First-principles data

formula  symmetry  system  method  result  experiment
cesium hexafluoroantimonate  R-3  (11-20) face, 3.8 Å thick film  optB88-vdW  γ_surf 0.24 J/m2  -
gray antimony (Sb)  -  (10-11) face, 10.8 Å thick film  PW91  theoretical E_gap 0.00 eV  bulk Sb (amorphous): band gap = 0.1 eV